DFT results

crystal & system & functional & remark & isotropic HFCC of ²⁹Si [MHz] & anisotropic ²⁹Si hyperfine constant b (A∥ = a + 2b) [MHz] \\
\hline
Si & Si–Ge defect pair (Si$_{\mathrm{i}}$–Ge$_{\mathrm{Si}}$), charge -1, spin 1/2, about Cs symmetry, nucleus: Si with 4 Si at 2.35 to 2.36 Å, 4.33 Å from the atom with the most spin, mean of 2 alike & DFT-HSE06 & probably depends on the cell's size; sensitive to the k-mesh; the isotropic part lacks core polarization & -88.8 & -1.98 \\